With r²SCAN+rVV10, we obtain for the reaction O-WF5* + GeH4 → O-WHF4* + GeH3F (ligand swap with a co-reactant; following O-H* + WF6 → O-WF5* + HF; the grafted W is bonded to one O of the surface) on SiO2(101) surface (α-cristobalite) bearing 4.9 OH/nm² as single silanols (1.63 nm² cell) a ΔZPE‡ (transition state minus adsorbed state) of 0.05 eV, a ZPE contribution to the saddle-point energy relative to the separated reactants of 0.09 eV, a change in zero-point energy on adsorption, before reaction of 0.04 eV and a ΔZPE of reaction (separated reactants → separated products) of 0.03 eV.
Calculations on a C atom (bonded to 3 H and Al, and to Hf of the surface) of intact adsorbed AlMe2Cl on pristine (-111) facet of m-HfO2 (coverage 0.76 per nm²) with HSE06 ΔSCF on r²SCAN+rVV10 geometries (remark: not checked against measurements) yield a C 1s core-level shift (CLS) referenced to C coordinated by 3 H and Al in the free AlMe2Cl molecule of -1.10 eV.
Calculations on SiClF2 adsorbed on Si-terminated Mo5Si3(110) with rev-vdW-DF2 yield an adsorbate net charge from Bader charge analysis of -0.38 e, a work function change upon adsorption at one adsorbate per 1.01 nm² of 0.47 eV and an ω_max of the adsorbate (harmonic) of 838 cm^-1.
Calculations on Ni(iPr-dad) adsorbed on Ni/Si-terminated NiSi(111) (iPr-dad: 1,4-diisopropyl-1,4-diazabutadiene) with rev-vdW-DF2 yield a Ni–N bond length in the adsorbate of 2.04 angstrom.
Calculations on gaseous Ni(dmamp)⁺ (cation of: (1-dimethylamino-2-methyl-2-propoxo)nickel) with ωB97M-V//ωB97X-D3(BJ) yield a 2S+1 (ground state) of 3.
Calculations on an O atom (bonded to 1 In, 1 Ga and 1 Zn; 3.20 Å from the defect) at interstitial H (charge -1; as H on metal; nearest metals Zn at 1.7 Å, In at 1.9 Å, Zn at 2.6 Å, Zn at 3.4 Å and Ga at 3.4 Å) in glassy InGaZnO4 with DFT-r2SCAN (remark: not checked against measurements; a learned potential made the glass; usually not the lowest form at this charge; without the cell's charged background, about 0.2 eV higher per unit of positive charge; with the core hole its sign may differ) yield an initial-state O 1s binding energy relative to the average for oxygen in the defect-free film of -0.01 eV and a defect-induced initial-state shift in the O 1s binding energy of the same atom of 0.17 eV.
Calculations on polar orthorhombic (Pca21) ZrO2 with Ce on 12.5% of the cation sites, with the dopants filling adjacent cation planes in turn, normal to the polar phase's a axis (stress-free, Zr28Ce4O64 cell, uniform polarization reversal with oxygen crossing the cation planes, through Pbcm) with DFT (LDA) (remark: not checked against measurements) yield a polarization reversal barrier of 128.5 meV per formula unit, an energy of the switched state relative to the initial state, with the dopant sites unchanged of 0.0 meV per formula unit and a half the switched polarization along c of 68.7 μC cm⁻².
Calculations on the reaction MoCl5 → MoCl4* + Cl* at a full inhibitor layer of trimethoxy(propyl)silane (bound by Si(nPr)(OMe)3 → SiC5H13O2* + CH2O* + ½ H2; 2.0 per nm²), less one molecule per cell, on clean tungsten (110) surface (1.48 nm² cell, gas at 10 Pa) with transition-state theory on rev-vdW-DF2//r²SCAN+rVV10 (remark: not checked against measurements; from a constrained structure, not a true saddle; its electronic state is in doubt; other bonds change too; the product can fall back, so it assumes a further step that takes 1 s; the reference layer relaxed to a lower form; with estimated vibrations) yield a log10 of the site-normalized net reaction rate in s⁻¹ at 250 °C, with competing channels neglected of -0.3, a log10 of the site-normalized net reaction rate in s⁻¹ at 400 °C, with competing channels neglected of 0.0 and a log10 of the site-normalized net reaction rate in s⁻¹ at 550 °C, with competing channels neglected of 0.2.
Calculations on the reaction BuNH2 → C4H10N* + H* (by N-H scission; BuNH2 = butylamine) on clean ruthenium (0001) surface (1.01 nm² cell) with optB88-vdW//r²SCAN+rVV10 (remark: r2SCAN+rVV10 missed its lab check on barriers) yield an ETS − EIS, with the adsorbed state as initial state (IS) of 1.24 eV and an apparent barrier (transition state vs. separated reactants) of -0.41 eV.
Calculations on Y-doped m-ZrO2 (P21/c), 6.25 cat% Y, with 1.56% compensating O vacancies (stress-free, one quasi-random Zr30Y2O63 cell) with DFT-PBEsol yield an εr^S (static, mean) of 20.2, an average high-frequency dielectric constant ε∞ of 5.19, a smallest eigenvalue of the static εr tensor at zero strain change of 17.1, an intermediate principal component of the static permittivity tensor (clamped) of 20.8 and a largest principal low-frequency dielectric constant, clamped (fixed strain) of 22.6.
Calculations on the reaction Ti(CH3CH(CH3)O)2* + H* → Ti(CH3CH(CH3)O)* + CH3CH(CH3)OH* on Si-terminated C54-TiSi2(111) with rev-vdW-DF2 (remark: this method puts whole depositions too far uphill) yield a reaction energy for separately adsorbed reactants and products of 0.89 eV.
With DFT-r2SCAN, we obtain for interstitial Co in TiB2 (P6/mmm) (remark: not checked against measurements; may not be converged with the cell's size) a solution energy of Co relative to bulk Co of 7.19 eV.
Calculations on the etch step (*Si)GeF3 + F(g) → *Si• + GeF4(g) (F• breaking the last Ge-Si back bond, from the Ge side; once the site has reacted with 2 F2; Ge in place of the reacting Si atom) on silicon (100)-(2×1) with a single fluorine on each dimer atom (1.18 nm² cell) with rev-vdW-DF2//r²SCAN+rVV10 (remark: not checked against measurements; its electronic state is in doubt) yield a reaction energy before product desorption, relative to the separated reactants of -3.40 eV and an E_des(product) of 0.42 eV.
With r²SCAN+rVV10, we obtain for wurtzite AlN with Mg on 16.7% of the cation sites and Zr on 16.7% of the cation sites ((0001) film at +2% biaxial strain, one quasi-random Al32Mg8Zr8N48 cell) a density of 3.647 g/cm^3, an effective polar phonon frequency perpendicular to the c axis of 580 cm^-1 and an effective polar phonon frequency (∥ c) of 454 cm^-1.
With r²SCAN with a full core hole, we obtain for an O atom (neighbours Ga at 1.88 Å (which has 4 O), Ga at 1.91 Å (4 O), Zn at 2.00 Å (5 O), In at 2.30 Å (5 O)) in non-crystalline In–Ga–Zn oxide with [In]:[Ga]:[Zn] = 1:3:2 (defect-free, quenched sample 3, 1 eV broadening, energy scale calibrated to ZnO's measured peak) (remark: not checked against measurements; a learned potential made the glass) an absolute height of the 1st of 3 peaks in the oxygen K-edge absorption spectrum of 1.04 Mb, an oxygen K-edge photoabsorption cross section at peak 2 of 3 of 1.29 Mb and a σ_peak (O K-edge XAS, peak 3 of 3) of 0.36 Mb.
With r²SCAN+rVV10, we obtain for perovskite SrTiO3 with 1 Hf for Ti in 4 formula units ((001) film at -1% biaxial strain, space group P4) (remark: not checked against measurements; functionals give different space groups; for one orientation of the dopants) a normalized projection of the VBM onto O atoms of 0.97 and a fraction of Ti character at the bottom of the conduction band of 0.96.